Simulation summary

According to HSE06, Zn substituting for Ga (next to 3 As and 1 P) in In5Ga3PAs7 (space group Pmm2) (1 in 6) (remark: doubtful: it includes the strain energy of another functional's geometry) has a substitutional energy of 0.92 eV. At the SevenNet-0 (machine-learned potential) level, Zr substituting for Hf (9-fold site) in Hf3CuGa3 (space group C2/m) (1 in 18) shows a substitutional energy of -0.20 eV. According to HSE06, substitutional Y (YW) (14-fold site) in A15 W (site fraction 1/32) (remark: doubtful) has a substitutional energy of 3.06 eV. At the r2SCAN level, substitutional Ga on the C site (GaC) in CN (space group Pnnm, No. 58) (site fraction 1/32) shows a substitutional energy of 4.23 eV.